Computed values

At the r2SCAN ΔSCF on r2SCAN+rVV10 geometries level, a surface Ru atom (bonded to O and 9 Ru, and to Cl of the adsorbate; 1.1 Å below the adsorbate-free surface's top heavy atom; one of 4 alike) beside reacted Si(nPr)Cl3 (split into C3H7ClSi (on O and Ru) and 2 × Cl (on Ru)) on (2×2)-O/Ru(0001) (0.25 ML, hcp hollow) (0.99 nm⁻² coverage) (remark: its lab check passed, but had no case like this; other products may be lower) shows a BE(Ru 3d5/2) relative to the Fermi edge with single-line experimental calibration of 280.09 eV, an E_B(Ru 3d5/2) − E_B(substrate Ru 3d5/2) of 0.10 eV, a Ru 3d5/2 XPS shift due to initial-state effects, measured from the substrate's own peak of 0.18 eV and a Ru 3d5/2 XPS shift due to final-state effects, measured from the substrate's own peak of -0.08 eV.
According to RPBE//r2SCAN+rVV10, the reaction OH(surface) + HCl(g) → Cl(surface) + H2O(g) on hydroxylated MgO(111), with 13.1 bridging OH per nm², after replacing 6.6 OH per nm² by Cl (0.92 nm² cell) (remark: not checked against measurements) has a mean energy of reaction for building up this coverage from zero of 0.28 eV and a mean reaction energy between 3.3 nm⁻² and this coverage of 0.67 eV.
According to rev-vdW-DF2, Hf in place of one Si atom 3.0 Å below the Co/Si-terminated CoSi(100) surface (remark: this method missed its lab check on pure metals) has a segregation energy ΔE_seg referenced to a like site 4.4 Å beneath the surface (negative values favour this site) of -0.13 eV.
At the transition-state theory on rev-vdW-DF2//r2SCAN+rVV10 level, the reaction Mo(CO)6 → Mo(CO)5* + CO at a full inhibitor layer of bis(dimethylamino)dimethylsilane (bound by SiMe2(NMe2)2 + H* → SiC4H12N* + C2H7N; 2.1 per nm²), less one molecule per cell, on a-SiO2 (4.1 OH/nm²) (1.45 nm² supercell, gas pressure 10 Pa) (remark: not checked against measurements; one patch of a glass that a learned potential made; the reference layer relaxed to a lower form; the slab has a lower form; with estimated vibrations) shows a base-10 logarithm of the per-site net rate in s⁻¹ at 150 °C, assuming no competing reactions of -12.4, a base-10 logarithm of the per-site net rate in s⁻¹ at 250 °C, assuming no competing reactions of -10.0 and a base-10 logarithm of the per-site net rate in s⁻¹ at 350 °C, assuming no competing reactions of -8.3.
At the B3LYP-D4/C-PCM with no outer waters level, [Sn(NO3)(OH)3(H2O)2] in water (octahedral, singlet, ligand bound by 1 O; ligand, in any protonation state: nitrate) shows a maximum harmonic frequency ω_max of 3801 1/cm.
According to HSE06-D3//r2SCAN+rVV10, HfCl4 on fluorinated alpha-Al2O3(0001) with 15.3 bridge-bonded F per nm² (molecular adsorption, coverage 0.73 nm⁻²) (remark: not checked against measurements) has an adsorption energy, negative when adsorption is favourable of -0.54 eV.
At the ωB97M-V//ωB97X-D3(BJ) level, the gas-phase dissociative ionization e⁻ + HfF(NH2) → HfF⁺ + NH2 + 2 e⁻ (remark: not checked against measurements; the spin-orbit correction may lower a closed shell slightly too much; spin-contaminated) shows a thermochemical onset at 0 K of 11.53 eV.
According to HSE06 on r2SCAN geometries, an O atom (bonded to 3 Ga; 2.62 Å from the defect) at interstitial H (charge +1; as a hydroxyl; nearest metals Ga at 2.2 Å, Ga at 2.3 Å, Ga at 2.6 Å, Ga at 2.9 Å and Ga at 2.9 Å) in amorphous Ga2O3 (remark: such values missed their lab check; a learned potential made the glass; includes a lasting rearrangement of the glass) has a NQCC C_Q for ¹⁷O of 5.26 MHz.
At the DFT (LDA) level, a rutile TiO2 supercell (8 formula units) with 2 Sc and 2 Ta substituting for Ti atoms (lowest arrangement found, stress-free, space group Imma, the ideal rutile cell's axes a ≤ b) (remark: not checked against measurements; functionals disagree on whether it's polar; undoped rutile TiO2 comes out much too soft; includes local shifts around the defects) shows a P_ionic from formal oxidation states of 0.0 μC/cm².
According to rev-vdW-DF2, the band of the symmetric N-H stretch of hydrogen-bonded NH2 bonded to Si (the higher in wavenumber of 2 such; 2 modes per cell) at the reacting site after the step N-MoF5* + NH3 → N-MoF4(NH2)* + HF (earlier: MoF6 binds at N-H and loses F as HF; one surface proton had also moved) on β-Si3N4(0001) covered with NH2 (6.0 nm⁻²) and NH (6.0 nm⁻²) (simulation cell of 1.5 nm²) (remark: the product may have lower forms) has a d_avg of the bonds involved in the stretching mode of 1.020 angstrom.
At the r2SCAN on r2SCAN+rVV10 geometries level, a freestanding HfO2 membrane with (110) faces and 6 cation layers, derived from the tetragonal P42/nmc polymorph (Miller indices based on a 3.6 × 3.6 × 5.2 Å unit cell, each surface carrying 1 extra O in peroxide form per 26 Å² cell) (remark: not checked against measurements) shows a relative energy of the parent bulk polymorph, referenced to bulk monoclinic P21/c of 147.5 meV per cation.
According to RPBE//rev-vdW-DF2, the surface reaction H2O(ads) → OH(ads) + H(ads) on C49-TiSi2(021) with Si termination (lattice parameters a < c < b) (remark: not checked against measurements) has a surface reaction energy ΔE, each adsorbate in its own cell of -1.18 eV.
According to PBE0-D3(BJ)//ωB97X-D3(BJ), I⁺ fragment ion production via e⁻ + POI → PO + I⁺ + 2e⁻ in the gas phase (remark: not checked against measurements) has a thermochemical onset at 0 K of 12.80 eV.
According to optB88-vdW//rev-vdW-DF2, the reaction CNC(CH2)NC* → CH2CNC* + CN* on Rh(111) (remark: the same calculation in rev-vdW-DF2 missed its lab check) has an activation barrier relative to the adsorbed reactant of 1.32 eV.
According to scalar-relativistic Hartree-Fock, a single gas-phase pair of neutral Ti and Rb atoms (lowest-energy electronic solution found, vs. two non-interacting atoms) (remark: not checked against measurements) has an interaction potential at an internuclear distance of 1.2 Å of 65.61 eV, an interaction potential at an internuclear distance of 1.3 Å of 46.24 eV, an interaction potential at an internuclear distance of 1.4 Å of 33.03 eV, an interaction potential at an internuclear distance of 1.5 Å of 23.78 eV, an interaction potential at an internuclear distance of 1.6 Å of 17.21 eV and an interaction potential at an internuclear distance of 1.8 Å of 9.267 eV.
At the r2SCAN+rVV10 level, HfCl4 adsorbed on a full inhibitor layer of butanethiol (bound by BuSH + OH* → C4H9S* + H2O; 3.1 per nm²), less one molecule per cell, on a-Ta2O5 (4.7 OH/nm²) (supercell area of 1.27 nm²) (remark: one patch of a glass that a learned potential made; the slab has a lower form) shows a shortest distance from the molecule's Cl to the surface's H of 2.07 angstrom, a nearest-neighbor distance from the molecule's Hf to inhibitor S of 2.72 angstrom, a shortest distance from the molecule's Hf to the surface's O of 2.28 angstrom, a precursor Hf height above the top non-hydrogen atom of the undisturbed layer of -1.7 angstrom and a net molecular charge in the adsorbed state (Bader partitioning) of -0.11 e.
According to B2GP-PLYP-D3(BJ)//ωB97X-D3(BJ), gaseous Mo(NtBu)(NH2) (name: amido(tert-butylimido)molybdenum) (remark: not checked against measurements; spin-contaminated) has an ionisation energy (vertical) of 7.33 eV, an adiabatic ionization potential of 6.57 eV, an electron affinity (vertical) of 0.65 eV, an EA_ad of 0.78 eV and a negative-ion vertical detachment energy of 0.79 eV.
At the HSE06 on r2SCAN+rVV10 geometries level, polar orthorhombic (Pca21) HfO2 with Nb on 3.12% of the cation sites and N on 1.56% of the anion sites (stress-free, one quasi-random Hf31NbO63N cell, uniform polarization reversal through the tetragonal structure) (remark: not checked against measurements) shows a ferroelectric switching barrier of 76.5 meV per formula unit.
At the r2SCAN+rVV10 with HSE06 band edges level, hydrogen incorporated on the sulfur sublattice in wurtzite cadmium sulphide (μ_i = μ_i(pure element) for every species) (remark: not checked against measurements) shows a formation energy ΔE_f with the Fermi level at the center of the bandgap of 2.47 eV and a favoured charge state with the Fermi energy at the middle of the band gap of 1 e.
At the HSE06 + transition-state theory with a kT/h prefactor level, dangling bond on a germanium atom with two Ge and one O nearest neighbors, in the vicinity of the GeO2/Ge(001) interface (0.9 Å into the Ge from interface 1, total charge 0, reaction: Ge-H → bare Ge + H in a nearby bond) (remark: one path at one site in one model; not checked against measurements) shows a log10 of the zero-point-energy-corrected forward reaction frequency in Hz (s⁻¹) at 125 °C of -11.3, a log10 of the zero-point-energy-corrected forward reaction frequency in Hz (s⁻¹) at 400 °C of -1.2, a log10(k_rev/s⁻¹) with zero-point energy correction at 125 °C of 5.2 and a log10(k_rev/s⁻¹) with zero-point energy correction at 400 °C of 8.6.
According to DFT (PBEsol), a 4-atom W cluster on a θ-TaN(0001) slab whose next N plane is replaced entirely by NH (remark: an idealized termination; the same calculation in r2SCAN+rVV10 missed its lab check; reactions weren't searched for, so a lower one may exist) has an energy of the configuration with broken surface bonds relative to the lowest-energy intact one of -4.39 eV.
At the DFT (r2SCAN) level, a freestanding 0.77-nm-thick (100)-oriented thin film of nickel monosilicide in Pnma (12 atomic layers, Si termination top and bottom, bulk-truncated d_12(Si–Ni) = 0.87 Å, ordered Cl adatoms (5.4 nm⁻²) on the top face only, 300 K, I ∥ [010], site-projected within atomic spheres) shows a ballistic conductance projected onto the Cl adsorbate, normalized to the total of 1.7 %, a layer-resolved ballistic conductance fraction (layer 1 from the top, Si plane) of 2.4 %, a layer-resolved ballistic conductance fraction (layer 2 from the top, Ni plane) of 16.6 %, a layer-resolved ballistic conductance fraction (layer 3 from the top, Ni plane) of 9.4 %, a layer-resolved ballistic conductance fraction (layer 4 from the top, Si plane) of 3.1 % and a layer-resolved ballistic conductance fraction (layer 5 from the top, Si plane) of 2.5 %.
According to ωB97M-V//ωB97X-D3(BJ), the gas-phase dissociative ionization e⁻ + TiCp(NMe2) → TiCp + NMe2⁺ + 2 e⁻ (remark: not checked against measurements; a ground state's spin is unsure; the ion is taken intact, though it has a lower isomer) has a thermochemical onset at 0 K of 12.49 eV.
At the DFT (r2SCAN) level, interstitial hydrogen near the interface between SiO2 and Si(110) (5.2 Å into the amorphous SiO2 from interface 2, bonded to 1 O at charge +1, bonded to 1 Si at charge -1, Fermi level at the VBM of Si, against H2 molecules) (remark: one site in one model; not checked against measurements) shows a defect formation energy in charge state +1 of 1.07 eV and a defect formation energy in charge state -1 of 2.68 eV.
According to rev-vdW-DF2, an ordered monolayer of the carboxylic acid C9H18O2 (R-COOH → RCOO* + ½ H2, R = octyl) on bare Ag(111) surface (remark: this kind of calculation missed its lab check) has a packing density with the lowest energy per molecule among 3.97, 4.63 and 5.56 of 5.56 molecules/nm².
According to TASK, NiZnSb in F-43m (remark: not checked against measurements) has a ρ₀λ product (constant mean free path approximation) of 9.88 ×10⁻¹⁶ Ω m².
At the rev-vdW-DF2 level, OH on Se's site in free-standing monolayer PdSe2 (pentagonal) (remark: a lower bound, as the guest's own compounds aren't counted; not checked against measurements) shows an E_f(q=0) under Se-rich conditions with O and H from O2 and H2 gas, respectively of -0.50 eV and an E_f(q=0) under Pd-rich conditions with O and H from O2 and H2 gas, respectively of -0.69 eV.
According to optB88-vdW//rev-vdW-DF2, the reaction SiHI* → SiH* + I* on Si-terminated CoSi2(111) (remark: the same calculation in rev-vdW-DF2 missed its lab check) has an activation barrier relative to the adsorbed reactant of 0.42 eV.
At the RPBE level, indium(III) phosphide in F-43m (fully relaxed (111)[-1-12] shear deformation) (remark: not checked against measurements; in r2SCAN an instability sets in before the peak) shows an engineering shear strain γ_m corresponding to the stress maximum of 31.5 %.
At the RPBE level, interstitial C at the Al3Sc(111)/Ru(0001) coincidence interface (1 solute per 0.87 nm², 3:13 surface unit cell match, twist angle 16.1°, Ru strain 2.7% and 2.7%) (remark: the same calculation in r2SCAN missed its lab check; an idealized interface, with no sites tried inside the Ru; the conductor would break within itself first) shows a Rice-Wang strengthening energy per solute atom (positive = strengthening, negative = embrittling), solute remaining on the Al3Sc surface of -0.12 eV.
According to hybrid DFT (HSE06), copper incorporated on the magnesium sublattice in magnesium aluminum oxide spinel in Fd-3m (μ_i = μ_i(pure element) for every species) (remark: not checked against measurements) has a formation energy ΔE_f with the Fermi level at the center of the bandgap of 4.72 eV, a favoured charge state with the Fermi energy at the middle of the band gap of 0.00 e, a formation energy in the +1 charge state with the Fermi level at the valence band maximum of 3.77 eV, a formation energy in the 0 charge state with the Fermi level at the valence band maximum of 4.72 eV and a formation energy in the -1 charge state with the Fermi level at the valence band maximum of 8.83 eV.
At the transition-state theory on r2SCAN+rVV10 (no better than guessing on published processes) level, the initial uptake of MoO2Cl2 after the inhibitor 3-hexyne (100 Pa; a layer with a one-molecule gap in each cell wherever it stays) on clean Mo(110) vs. amorphous Ta2O5 with 4.7 OH/nm² (under 10 Pa of precursor) (remark: this method missed its lab check on sticking probabilities; first steps on ideal surfaces, not a film's selectivity; one patch of a glass that a learned potential made; the slab has a lower form; this approach missed its lab check on selectivity; uptake on Mo(110) may be too high; uptake on Ta2O5 may be too high) shows a log10(R_Mo(110)/R_Ta2O5) for uptake at 250 °C of 0.0, a log10(R_Mo(110)/R_Ta2O5) for uptake at 400 °C of 0.0 and a log10(R_Mo(110)/R_Ta2O5) for uptake at 550 °C of 0.0.